Calculated properties

- Rh₄Ru₆La₁₀NaSi₈O (Amm2): r²SCAN net magnetic moment 0.0 μB/atom
- GaPtCoTi (F4̄3m): r²SCAN (remark: the magnetic order is undecided) net magnetic moment 0.5 μB/atom
- Hf₇Ca₃C₅O₃N₂ (P4/mmm): r²SCAN net magnetic moment 0.0 μB/atom
- Co4P3S (Pm): r2SCAN+rVV10 net magnetic moment 0.2 μB/atom
- NaSr3SbO6 (R-3c): r²SCAN net magnetic moment 0.0 μB/atom
- Ti₅Ge₄N₃ (R3̄m): r²SCAN net magnetic moment 0.0 μB/atom
- GaBa₃Sb₃ (Cmce): r2SCAN+rVV10 net magnetic moment 0.0 μB/atom
- Hf₃GeNbO₁₈As₃ (Cm): r²SCAN net magnetic moment 0.0 μB/atom
- ThTiO4 (I41/a): r²SCAN net magnetic moment 0.0 μB/atom
- LaNiF6 (R-3): HSEsol net magnetic moment 0.0 μB/atom
- Al₄Au₅Ir₉Mn₈ (P4/mmm): r²SCAN net magnetic moment 0.0 μB/atom
- PdMo₂ (C2/m): r²SCAN net magnetic moment 0.0 μB/atom
- Ti₅KO₄Te₂ (P4/mmm): r²SCAN net magnetic moment 0.0 μB/atom
- CaCs₂Cl₄ (I4/mmm): HSEsol net magnetic moment 0.0 μB/atom
- Ti₃Ca₂Ge₄ (P2₁/c): PBEsol net magnetic moment 0.0 μB/atom
- Li2Mg3Ge2Se8 (Pc): r²SCAN net magnetic moment 0.0 μB/atom